Formula, Case, Method, Remark, Result
bare Ir(111) surface, "C atom (in C6H5CoO; bonded to O and Co, and to Ir of the surface) of the adsorbed product of the step CoCp(CO)2 → Co(C5H5)(CO)* + CO*, coverage 0.98 per nm²", r2SCAN ΔSCF on r2SCAN+rVV10 geometries, not checked against measurements; the product may have lower forms, "C 1s core-level shift relative to C bonded to O and Co in gas-phase CoCp(CO)2, after adding the work function of the adsorbate-free surface -1.62 eV; initial-state part of the C 1s shift (relative to C bonded to O and Co in gaseous CoCp(CO)2, after adding the adsorbate-free surface's work function) 1.23 eV; final-state (screening) part of the C 1s shift (relative to C bonded to O and Co in gaseous CoCp(CO)2, after adding the adsorbate-free surface's work function) -2.85 eV"
"SiO2 (amorphous, surface OH: 4.1 nm⁻²)", "gain peak (mostly the antisymmetric deformation of CH3 bonded to N; the lower in wavenumber of 2 such) in the infrared difference spectrum (after less before, reacting groups only, field normal to the surface, 20 cm-1 line width) of the step O-H* + SiMe2(NMe2)2 → O-SiMe(NMe2)2* + CH4, 1.5 nm² cell", r2SCAN+rVV10, "not checked against measurements; one small patch, and a learned potential made the glass; the product may have lower forms", increase in infrared intensity per cell (equivalent single line of the same height) 10 km/mol
"thermal ALD of Ru on Ru(0001) from Ru(cod)(CO)3, then N2H4", "doses: 10 Pa for 2 s then 100 Pa for 10 s, with 5 s purges, cod: 1,5-cyclooctadiene", a mean-field microkinetic model on optB88-vdW//rev-vdW-DF2 (worse than guessing on published processes), "this model missed its lab check; the model has no sink for the precursor's carbon, so any that stays limits growth; no sign that the precursor is stable; near this end, the cycles swing, perhaps falsely, and their mean is taken", "highest temperature of the ALD window, scanned from 50 to 400 °C 400 °C"
SiMe3(NEt2) adsorbed on bare β-Mo2N(001), "coverage 0.69 per nm², intact", rev-vdW-DF2, "the same calculation in r2SCAN+rVV10 missed its lab check; the surface is metastable, as it has a lower form", "adsorption energy, negative when adsorption is favourable -1.11 eV"